{"formula": "monoclinic Ba2ZnO3", "sg": "C2/c, No. 15", "case": "Co_Zn defect, substitution level 1/4", "xc": "WC", "remark": "doubtful: it includes the strain energy of another functional's geometry", "ΔE_sub [eV]": 1.79}
{"formula": "monoclinic La3IrPt2", "sg": "C2/m, No. 12", "case": "Pd_Pt defect (site 2 of 2), substitution level 1/12", "xc": "GGA-PBEsol", "ΔE_sub [eV]": 0.64}